Formula  Symmetry  System  Method  Remark  Result
Na2K2SSe  P4mm  -  MS2  -  electron band mass 0.30 mₑ
SnGe3S2Se2  R3m  -1.5% biaxial strain in the (0001) plane, other dimensions held  DFT (PBEsol)  without LO-TO splitting  highest Γ-point phonon frequency 256 1/cm
CaHgC4N4S4  I-4  -  OFR2  -  electron band mass 1.76 mₑ
A15 V3Ga  Pm-3n  +3% biaxial strain in the (001) plane  DFT-LDA  -  D(E) averaged from about 0.2 eV below to about 0.2 eV above E_F 1.461 states/eV per atom; elastic strain energy 9.987 meV atom⁻¹; mean in-plane stress σ_∥ (positive = tensile) 6.326 GPa
CdPb4STe4  R-3m  at 6 GPa  DFT (PBEsol)  without LO-TO splitting  highest Γ-point phonon frequency 210 1/cm
AuAg2MgBa  Imm2  -  HSE06 hybrid DFT  -  D(E) averaged from about 0.2 eV below to about 0.2 eV above E_F 0.374 states/eV per atom
Bi3O4I  P4/mmm  -  r2SCAN meta-GGA  without LO-TO splitting  highest Γ-point phonon frequency 494 1/cm
Ga3InP2As2  P3m1  at 4 GPa  r2SCAN meta-GGA  -  atomic volume 22 Å³ per atom
SnSi6C7  I-4m2  -  rev-vdW-DF2  doubtful  hole eff. mass (directional harmonic avg.) 0.640 mₑ
Hf2GaZn3  R-3m  -  HSE06 hybrid DFT  -  D(E) averaged from about 0.2 eV below to about 0.2 eV above E_F 0.565 states/eV per atom
AuNiZr2  P4mm  -  DFT-LDA  doubtful: it includes the strain energy of another functional's geometry  formation enthalpy -0.4 eV/atom
Rb2CaCdAs2  P-4m2  -  PET-MAD-S 1.6 (machine-learned potential)  -  bulk elastic modulus 26 GPa
MgCd3SeTe3  Pmm2  -  GLLB-SC  -  hole eff. mass (directional harmonic avg.) 0.313 mₑ
HgTa3  Pm-3n  -  DFT (PBEsol)  -  atomic volume 18 Å³ per atom
LiAgSrGe2  I-4m2  -  r2SCAN+SOC  -  D(E) averaged from about 0.2 eV below to about 0.2 eV above E_F 0.322 states/eV per atom
GaLaTeSe  Pmc21  -  DFT (PBEsol)  -  speed of sound (shear waves, polycrystal) 2.440 km/s; Debye temperature (elastic) 272.5 K